First-principles data

elementary step CH3C(O)CHC(CH2)O* → CH3C(O)CHCCH2* + O* on the Si-terminated (011) surface of IrSi (axes b < a < c)
functional: harmonic transition-state theory on optB88-vdW//rev-vdW-DF2
remark: the same calculation in rev-vdW-DF2 missed its lab check on barriers
log10 kf(200 °C) in s⁻¹: 1.8
log10 kf(300 °C) in s⁻¹: 4.0
log10 kf(400 °C) in s⁻¹: 5.5
log10 of the reverse rate constant in s⁻¹ at 300 °C, per site at unit coverages: 9.3

a-SiO2 with an OH site density of 4.1 sites/nm², reaction O-H* + HfCp2Cl2 → O-Hf(C5H5)Cl2* + CpH (HfCp2Cl2 = dichlorobis(cyclopentadienyl)hafnium) at a full inhibitor layer of (dimethylamino)trimethylsilane (bound by SiMe3(NMe2) + H* → SiC3H9* + C2H7N; 2.8 per nm²), less one molecule per cell,, 1.45 nm² cell
functional: rev-vdW-DF2//r2SCAN+rVV10
remark: not checked against measurements; one patch of a glass that a learned potential made; the slab has a lower form
energy of the transition state with respect to the separated reactants: 1.37 eV
ETS − EIS, with the adsorbed state as initial state (IS): 2.13 eV
transition-state energy difference between the inhibited and uninhibited surfaces (inhibited − uninhibited, each at its best site): 1.16 eV
energy change of reaction from isolated reactants to adsorbed products: 0.27 eV
ΔE, separated reactants → separated products: 0.14 eV

HF-mediated Si–N bond cleavage in the Si(NHSiH3)(NH2)2-NH2 cluster model of SiN_x in water, 3 further explicit waters, etchant at 1 mol/L, associative path
functional: ωB97M-V/SMD//B3LYP-D4
remark: this method missed its lab check; ωB97M-V's Si-N barriers are far below those from measured etch rates
gas-phase electronic component of the free-energy barrier at 25 °C: -6.3 kJ mol⁻¹
ΔΔG‡_solv (continuum model, 25 °C): 40.9 kJ mol⁻¹
ΔZPE‡ at 25 °C: -12.8 kJ mol⁻¹
thermal enthalpy correction to ΔG‡ (excluding ZPE) at 25 °C: 5.1 kJ mol⁻¹
entropic contribution (−TΔS‡) to the Gibbs free energy of activation at 25 °C: -12.7 kJ mol⁻¹

the gas-phase dissociative electron attachment e⁻ + B(OH) → B⁻ + OH
functional: B2GP-PLYP-D3(BJ)//ωB97X-D3(BJ)
remark: not checked against measurements
minimum energy thermochemically required for the reaction at 0 K: 6.45 eV

gas-phase reaction GeCl3(NHiPr) → GeCl3(NH2) + propene
functional: r2SCAN-D4//PBE0-D3(BJ)
remark: not checked against measurements
298 K reaction enthalpy: 72.7 kJ mol⁻¹

the gas-phase ligand exchange AlCl3 + SiH2I2 → AlCl2I + SiH2ClI
functional: ωB97X-D3(BJ)
length of the first reactant's aluminum–chlorine bond undergoing reaction: 2.07 Å
Mayer bond order of the first reactant's reacting aluminum–chlorine bond: 1.27
Hirshfeld atomic charge on aluminum in reactant 1: 0.54 e
r(Si-I) for the reacting bond of reactant 2: 2.41 Å
Mayer bond order of the reacting Si-I bond in the second reactant: 1.18
Hirshfeld partial charge on the Si atom of the second reactant: 0.24 e

Ba-Ag-Sn compound BaAg2Sn2 (#139), r2SCAN structure
functional: HSE06 + Boltzmann transport with a constant mean free path
remark: the same calculation in r2SCAN missed its lab check
low-field Hall coefficient R0 for H ∥ a at T = 295 K: 0.884 ×10⁻¹⁰ m³/C
initial slope dρ_H/dB of the ordinary Hall resistivity at 295 K for B ∥ c (negative if electron-like): -0.441 ×10⁻¹⁰ m³/C
orientationally averaged weak-field ordinary Hall coefficient at 295 K: 0.442 ×10⁻¹⁰ m³/C

F⁻ formation from gas-phase SeO2F2⁻ by neutral loss of SeO2F
functional: ωB97M-V//ωB97X-D3(BJ)
remark: not checked against measurements
E_diss at 0 K: 2.93 eV

a-InGaZnO4, In atom (with a share of the trapped electrons; neighbours O at 2.15, 2.23, 2.31, 2.31 and 2.34 Å; nearest metal In at 2.81 Å; 2.98 Å from the defect) at interstitial H (charge -1; as a hydroxyl; nearest metals Zn at 2.2 Å, Zn at 2.3 Å, Ga at 2.4 Å, In at 2.7 Å and In at 3.0 Å)
functional: DFT (r2SCAN)
remark: not checked against measurements; a learned potential made the glass; it may ionize in a larger cell; metals trap two of the electrons, and in HSE06 such forms are almost never as stable as charge +1; includes a lasting rearrangement of the glass; without the cell's charged background, about 0.2 eV higher per unit of positive charge; with the core hole its sign may differ
initial-state In 1s core-level binding energy shift relative to the In average in the defect-free film: -0.08 eV
In 1s binding energy shift in the initial-state approximation, relative to the same atom without the defect: -0.04 eV

diamond cubic silicon (#227), argon at an interstitial site, neutral, 1e20 defects/cm³
functional: r2SCAN + T-matrix and Boltzmann transport
remark: this method missed its lab check
average phonon-defect scattering rate at 1 THz: 0.13 ns⁻¹
average phonon-defect scattering rate at 1.5 THz: 0.77 ns⁻¹
average phonon-defect scattering rate at 2 THz: 3.2 ns⁻¹
average phonon-defect scattering rate at 3 THz: 47 ns⁻¹
average phonon-defect scattering rate at 4 THz: 120 ns⁻¹
average phonon-defect scattering rate at 6 THz: 160 ns⁻¹

gas-phase reaction MoH2Cp2 + cyclo[OSiH2OSiH2OSiH2OSiH2] → MoH(OSiH2OSiH2OSiH2OSiH3)Cp2, second reactant: a molecular model of a siloxane ring of four Si; surface modeled: silica
functional: ωB97M-V//ωB97X-D3(BJ)
remark: not checked against measurements
ΔHr(T = 298 K): 89.6 kJ mol⁻¹
ΔrG(100 °C, 1 bar): 156.5 kJ mol⁻¹
ΔrG(200 °C, 1 bar): 174.9 kJ mol⁻¹
ΔrG(300 °C, 1 bar): 193.2 kJ mol⁻¹
ΔrG(400 °C, 1 bar): 211.4 kJ mol⁻¹

the gas-phase dissociative ionization e⁻ + triaz → (CH3)2CHNNNC(CH3)2 + H⁺ + 2 e⁻, parent molecule: the neutral radical of the 1,3-diisopropyltriazenido ligand
functional: B2GP-PLYP-D3(BJ)//ωB97X-D3(BJ)
remark: not checked against measurements
minimum energy thermochemically required for the reaction at 0 K: 14.90 eV

Al2O3 on (0001) Al0.25Ga0.75N, Al atom (bonded to 1 F at 1.69 Å, 2 O at 1.74 to 1.81 Å and 1 N at 1.82 Å; bonded to the added F; 0.7 Å into the amorphous Al2O3 from the interface at the N face (000-1) of Al0.25Ga0.75N) at an O vacancy with added 2 F (charge 0; 1.2 Å into the amorphous Al2O3 from the interface at the N face (000-1) of Al0.25Ga0.75N) in a stack
functional: PBEsol ΔSCF on HSE06 geometries
remark: atoms' shifts narrowly missed their lab check; one small model of the interface; the glass has partly ordered; the frozen core made Al's shifts 12% off in test molecules
Al 2p chemical shift relative to the same atom in the absence of the defect: 0.35 eV
initial-state Al 2p binding energy shift relative to the same atom in the defect-free structure: 0.28 eV
Al 2p chemical shift due to final-state effects, relative to the same atom in the defect-free system: 0.07 eV

B2 CdAu
functional: DFT (r2SCAN)
remark: not checked against measurements; the lattice has imaginary phonons at 295 K in one or more functionals
Au-s fraction of the projected DOS at the Fermi energy: 23 %
Au p contribution to the projected density of states at the Fermi level: 22 %
percentage Au d character of the projected density of states at the Fermi level: 11 %
Cd-s fraction of the projected DOS at the Fermi energy: 22 %
Cd p contribution to the projected density of states at the Fermi level: 21 %
percentage Cd d character of the projected density of states at the Fermi level: 1 %

amorphous In-Ga-Zn oxide (In:Ga:Zn = 1:2:1), Zn atom (bonded to 4 O; 3.92 Å from the defect) at interstitial H (charge -1; as H on metal; nearest metals Zn at 1.5 Å, Ga at 2.1 Å, In at 3.3 Å, Zn at 3.4 Å and Ga at 3.5 Å)
functional: LAK on r2SCAN geometries
remark: such values missed their lab check; a learned potential made the glass; usually not the lowest form at this charge; includes a lasting rearrangement of the glass
⁶⁷Zn quadrupole coupling C_Q (eQV_zz/h): 17.0 MHz

Cu (Fm-3m), Ru-N pair (Ru on Cu's site and interstitial N), 108-site supercell, 1.86 Å apart, sharing 4 host neighbours, N beside 5 Cu
functional: DFT (r2SCAN)
relaxation volume difference ΔΩ_rel (pair minus sum of isolated defects): 0.3 Å3
maximum displacement d_max of the host atoms: 0.16 Å
partial charge on ruthenium from Bader analysis: 0.07 e
nearest Ru–Cu separation: 2.52 Å
off-centre shift of ruthenium relative to its lattice site: 0.09 Å
partial charge on nitrogen from Bader analysis: -1.13 e

N-decorated O vacancy near the interface of amorphous HfO2 on amorphous InGa3Zn2O8, 1.0 Å into the amorphous HfO2 from interface 1
functional: hybrid DFT (HSE06)
remark: one site in one model
total spin magnetic moment (q = +4): 1 μB
nearest-neighbor distance of the N atom, to O, charge state +4: 1.303 Å
net atomic charge on the N atom from IAO population analysis, charge state +4: 0.10 e
maximum Hirshfeld spin moment on a single atom (N), charge state +4: 0.49 μB

t-phase Hf0.5Zr0.5O2 (P42/nmc) with 6.25% Sc (cation-site basis) and 1.56% compensating O vacancies (O-site basis), stress-free, one quasi-random Hf15Zr15Sc2O63 cell
functional: DFT-LDA
remark: the same calculation in r2SCAN+rVV10 missed its lab check; functionals disagree widely
mean static dielectric constant at fixed strain: 43.6
lowest principal low-frequency permittivity at constant strain, electronic plus ionic: 20.6
intermediate principal value of the clamped static dielectric tensor: 54.6
highest principal component of the static clamped-strain permittivity: 55.5

Mg + Ta system (two neutral atoms in free space), lowest electronic state found, positive if the Ta end is positive
functional: scalar-relativistic r2SCAN
dipole moment at a separation of 0.25 Å: 1.65 D
dipole moment at a separation of 0.3 Å: 1.56 D
dipole moment at a separation of 0.35 Å: 1.33 D
dipole moment at a separation of 0.4 Å: 1.07 D
dipole moment at a separation of 0.45 Å: 0.43 D
dipole moment at a separation of 0.5 Å: -0.40 D

aqueous cleavage of the Si-O bond of Si(OSiH3)2(SiH3)-OSiH3 (a cluster model of silicon's native oxide) by F⁻, 3 further explicit waters, etchant at 1 mol/L, associative path
functional: ωB97M-V/SMD//B3LYP-D4
remark: this method missed its lab check
Eel(reactant complex) − Eel(separated reactants): -27.9 kJ mol⁻¹
electronic energy of TS1 (Si–F bond formation) relative to the isolated reactants: -42.9 kJ mol⁻¹
Eel(adduct intermediate) − Eel(separated reactants): -56.2 kJ mol⁻¹
second-step (Si–O bond scission) transition-state electronic energy relative to the reactants at infinite separation: -15.8 kJ mol⁻¹
electronic energy of the product complex relative to the isolated reactants: -47.5 kJ mol⁻¹

α-Al2O3(0001) (initially bare) after replacement of 5.1 O/nm² with 2 F per O, 1.37 nm² cell
functional: r2SCAN+rVV10
mean net atomic charge (Bader) before modification, surface Al that gains 1 added F neighbours: 2.58 e
q_Al from Bader analysis, averaged over surface Al with 1 bonded added F, after modification: 2.60 e
initial mean bond distance to back-bonded O neighbours, intact bonds, for surface Al that takes up 1 added F: 1.844 Å
mean Al–O back-bond length after modification, intact back bonds of surface Al bonded to 1 added F: 1.857 Å

gas-phase reaction Ir(C5Me5)(cod) → Ir(cod) + C5Me5, cod: 1,5-cyclooctadiene
functional: PBE0-D3(BJ)
shortest Ir-C distance to the leaving ligand in the reactant: 2.184 Å
maximum Ir-C distance to the leaving ligand in the reactant: 2.261 Å
cumulative Wiberg-Mayer bond order of the leaving ligand to the remaining fragment: 1.21
QTAIM charge of the leaving ligand in the reactant: -0.17 e
unrelaxed electronic dissociation energy: 529 kJ mol⁻¹

rutile TiO2 with 2 Al for Ti and 1 O vacancy in 8 formula units, lowest arrangement found, (110) film clamped to the lattice of RuO2, space group Cm, the ideal rutile cell's axes a ≤ b
functional: r2SCAN+rVV10
remark: this method missed its lab check; the cell is polar, so this may be a frozen ferroelectric's response; r2SCAN+rVV10 missed a lab check of how strain shifts anatase's soft mode; undoped rutile TiO2 comes out much too soft
soft-mode wavenumber along a: 257 cm⁻¹
soft phonon frequency for polarization along b: 257 cm⁻¹
polar soft-mode frequency ωSM along c: 135 cm⁻¹
soft-mode fraction of the ionic dielectric constant along a: 0.19
ratio of the soft-mode dielectric strength to the ionic permittivity along b: 0.19
relative contribution of the soft mode to the lattice dielectric constant along c: 0.22

Mg + Tl system (two neutral atoms in free space), lowest electronic state found, relative to the separate atoms
functional: scalar-relativistic r2SCAN
remark: not checked against measurements
interaction energy ΔE_int at 0.6 Å: 814.4 eV
interaction energy ΔE_int at 0.7 Å: 487.0 eV
interaction energy ΔE_int at 0.8 Å: 306.9 eV

SnF4(001) surface, ligand transfer F* + SiHCl(CH3)2 → Cl* + SiHF(CH3)2, which hands Cl to a top Sn atom (originally bonded to 6 F), 1.65 nm² cell
functional: transition-state theory on RPBE//r2SCAN+rVV10
remark: r2SCAN+rVV10 missed its lab check on barriers; a higher saddle may lie on the way
base-10 logarithm of the forward rate per unoccupied site in s⁻¹, from the gas at 1 Torr, 150 °C: -12.2
base-10 logarithm of the forward rate per unoccupied site in s⁻¹, from the gas at 1 Torr, 250 °C: -9.9
base-10 logarithm of the forward rate per unoccupied site in s⁻¹, from the gas at 1 Torr, 350 °C: -8.3

C (carbon) (#227), As replacing C at the 90° Lomer dislocation, Burgers vector 1/2⟨110⟩, line along ⟨110⟩, glide plane (001), core structure: 5/7 ring, one defect per 10.1 Å of line
functional: DFT (r2SCAN)
remark: the crystal between the cell's cores is strongly sheared
As nearest-neighbour distance at the dislocation core (q = +1): 1.84 Å
Loewdin partial charge of the arsenic atom at the dislocation core, for overall defect charge +1: 1.11 e
separation between the most favourable binding site and the centre of the dislocation core in charge state +1: 1.4 Å
excess Voronoi volume, in the undecorated dislocation core, of the lowest-energy site for defect charge +1: 29.4 %

lithium gold antimonide (Li2AuSb) (#216), r2SCAN structure
functional: hybrid DFT (HSE06)
remark: its Fermi surface is small, so slight doping could change this greatly; the lattice has imaginary phonons at 295 K in one or more functionals
ballistic-limit conductance per cross-sectional area, current crossing the (001) plane: 0.0161 ×10¹⁵ S/m²
ballistic-limit conductance per cross-sectional area, current crossing the (110) plane: 0.0158 ×10¹⁵ S/m²
ballistic-limit conductance per cross-sectional area, current crossing the (111) plane: 0.0151 ×10¹⁵ S/m²

Ti(NMe2)4 adsorbed on bare RuAl(110), coverage 1.00 per nm², intact
functional: r2SCAN+rVV10
min. d(Ti–Al), adsorbate Ti to surface Al: 3.01 Å
min. d(N–Ru), adsorbate N to surface Ru: 2.18 Å
min. d(H–Ru), adsorbate H to surface Ru: 1.98 Å
largest change in Ti-N bond length on adsorption: 0.152 Å
largest change in C-H bond length on adsorption: 0.043 Å
largest change in C-N bond length on adsorption: 0.027 Å

ruthenium (0001) surface with an ordered (2×2) oxygen adlayer in hcp hollows at 1/4 monolayer coverage, bis(cyclopentadienyl)ruthenium adsorbed, 1.01 nm² cell, gas at 10 Pa
functional: transition-state theory on r2SCAN+rVV10
remark: not checked against measurements
lg θeq for molecular adsorption at 250 °C, with no reactions considered: -2.4

splitting of surface-bound SiOC(CH3)(CHC(CH3)(O)) into surface-bound acac and one Si adatom on the (110) face of Mo, acac: acetylacetonate
functional: harmonic transition-state theory on r2SCAN+rVV10//rev-vdW-DF2
remark: the same calculation in rev-vdW-DF2 missed its lab check on barriers; the saddle has no imaginary mode on a rigid slab
log10 kf(200 °C) in s⁻¹: 12.1
log10 kf(300 °C) in s⁻¹: 12.2
log10 kf(400 °C) in s⁻¹: 12.3
log10 of the reverse rate constant in s⁻¹ at 300 °C, per site at unit coverages: 3.2

the reaction 3 Ir(EtCp)(cod)(g) + 5 SiH3N(CH3)2(g) → Ir3Si5(s) + 3 cyclo[C(CHCH3)CHCHCHCH](g) + 3 CHCCCH(g) + 17/2 C2H2(g) + 5 HCN(g) + 28 H2(g), cod: 1,5-cyclooctadiene
functional: ωB97M-V with measured sublimation enthalpies and rev-vdW-DF2's formation energy of the solid
remark: this method missed its lab check
reaction enthalpy at 298 K: 41.88 eV

gas-phase reaction Ga(OtBu) → Ga(OH) + Me2C=CH2
functional: PBE0-D3(BJ)
size of the imaginary frequency along the reaction coordinate at the transition state: 1766 cm⁻¹
length of the C-H bond being cleaved at the first-order saddle point: 1.299 Å
length of the O-C bond being cleaved at the first-order saddle point: 2.052 Å
forming O-H bond length in the transition state: 1.356 Å